DFT results

- HfSeTe, sheet: MS2 (remark: doubtful) electronic DOS in a window of about ±0.4 eV centered on the Fermi energy 0.168 states/eV per atom
- (100)-oriented ordered NaCl0.6Br0.4 surface (C2/m), d_slab = 18.2 Å: BLYP computed band gap Eg 4.71 eV
- tausonite (SrTiO3), neutral missing Sr atom (VSr), 40-atom cell, chemical potentials of the pure elements: TPSS (remark: doubtful: it includes the strain energy of another functional's geometry) E_f 8.67 eV
- (11-20)-oriented wurtzite InN surface (P63mc), d_slab = 5.3 Å: PBE+D4 CBM depth below vacuum 4.78 eV; vs lab value: InN (P63mc): electron affinity 5.8 eV (approximate value)
- MgCd3Zn2Te6 (P3m1), neutral missing Te atom (VTe) (site 6 of 6), 36-atom cell, chemical potentials of the pure elements: PET-OMat-S (machine-learned potential) E_f 3.02 eV
- TaNbN2 (Imm2): HSE06 computed band gap Eg 0.96 eV
- (100)-oriented YFe2Si2 surface (I4/mmm), d_slab = 9.8 Å: PBEsol (remark: doubtful) ⟨dNN⟩ 2.388 Å, slab thickness between the outermost nuclei 7.923 Å, minimum nearest-neighbour distance 2.204 Å
- (100)-oriented Zr2Si surface (I4/mcm), d_slab = 6.6 Å: PBEsol ⟨dNN⟩ 2.696 Å, slab thickness between the outermost nuclei 5.042 Å, minimum nearest-neighbour distance 2.631 Å
- CsCu4As3 (P4/mmm), Sn substituting for As (8-fold site), 1 in 12: PBE a 4.172 Å, lattice parameter c 10.08 Å, mean dopant–neighbour distance over the 8 closest atoms 2.732 Å, per-atom volume change ΔV/V0 2.083 %
- ordered Mg0.25Cd0.5Zn0.25Te0.5S0.5 (P1): GLLB-SC hole effective mass (harmonic mean over directions) 0.386 m_e
- GaAlAsP (P3m1): LDA computed band gap Eg 1.04 eV
- Ga3PAs2 (P3m1), C substituting for P, under +0.5% of biaxial strain in the (0001) plane ({111} on the underlying cubic axes), 1 in 4: PBE energy of substitution 3.07 eV
- AuAg6 (R-3): EAM (force field) (remark: without LO-TO splitting) highest optical phonon frequency at Γ 164 1/cm
- 1T-SnSe2: SevenNet-l3i5+D3(BJ) (machine-learned potential) enthalpy of formation -0.37 eV per atom; vs lab value: formation enthalpy -121.34 kJ/mol, or -0.41919 eV/atom
- ordered Sr2Mo0.5W0.5CrO6 (I4/mmm): SCAN (remark: not the ground state; doubtful) electronic DOS in a window of about ±0.4 eV centered on the Fermi energy 0.158 states/eV per atom, spin polarization near the Fermi level -68.74 %, largest atomic spin magnetic moment 2.673 μ_B
- (110)-oriented Cs2SnBr2I4 surface (Imm2), d_slab = 13.7 Å: RPBE CBM depth below vacuum 5.05 eV
- PdPtGe2 (Pmc21): LDA V/N 15.9 Å^3/atom
- CuSn4 (Ccce), (110) surface, 8.5 Å film: PBE computed band gap Eg 0.00 eV
- AlIn2B3N6 (Cm): PBEsol (remark: doubtful) hole effective mass (harmonic mean over directions) 0.564 m_e
- (110)-oriented rocksalt BaSe surface, d_slab = 11.6 Å: PBE computed band gap Eg 1.49 eV; vs lab value: bulk BaSe (Fm-3m): band gap 3.7 eV
- GeSb2Se4 (R-3m): PBEsol a 3.869 Å, lattice parameter c 38.01 Å, volumetric mass density 6.392 g cm⁻³, ⟨dNN⟩ 2.754 Å, minimum nearest-neighbour distance 2.687 Å
- (11-20)-oriented CuAlTe2 surface (R-3m), d_slab = 8.0 Å: PBEsol (remark: doubtful: it includes the strain energy of another functional's geometry) surface energy γ 0.47 J m⁻²
- In3Al2PAs4 (R3m), (11-20) surface, 6.3 Å film: SCAN CBM depth below vacuum 4.67 eV
- MgHgSeTe (R3m): PET-OMat-S (machine-learned potential) elastic stiffness c44 12.01 GPa, Poisson's ratio (Hill) 0.335